DFT results

epsilon-TiH₂ (space group #139)
functional: LAK
computed VBM–CBM gap: 0.00 eV
measured: TiH2 (phase not stated): band gap = 0 eV (a metal, no gap)

hexagonal ZrP₂ (space group #191)
functional: r²SCAN
basal-plane ρλ: 6.067 10⁻¹⁶ Ω m²
c-axis resistivity–mean free path product: 10.84 10⁻¹⁶ Ω m²

tetragonal WVGeSi₃ (space group #99)
functional: PET-OMat-S (machine-learned potential)
formation energy from the elements: -0.28 eV atom⁻¹

ScGaN2 (space group P-4m2)
functional: PBEsol on HSE06 bands + SOC
remark: doubtful
isotropically averaged hole mobility (T = 300 K): 52.40 cm2/V·s
μh,ab (300 K): 43.43 cm2/V·s
μh,c (300 K): 70.36 cm2/V·s

Ru2GeSi (space group P4/mmm)
functional: GGA-PBEsol
formation energy from the elements: -0.50 eV atom⁻¹

trigonal GaAl₂P₂As (space group #156), under biaxial strain of +2% in the (0001) plane
functional: PBE0
computed VBM–CBM gap: 2.72 eV

HfOs (space group Pm-3m)
functional: GGA-PBEsol
remark: doubtful
mean Fermi velocity ⟨vF⟩: 6.941 10⁵ m/s

trigonal Ti₂NbCN₂ (space group #156)
functional: GGA-PBEsol
minimum optical phonon frequency ω_min at the Γ point (imaginary modes negative): 160.2 1/cm
300 K lattice-scattering resistivity in the basal plane: 24.46 micro-ohm cm
ρph(300 K) along c: 21.88 micro-ohm cm
dimensionless electron–phonon coupling λel-ph: 0.749
electron MFP at 300 K: 3.692 nm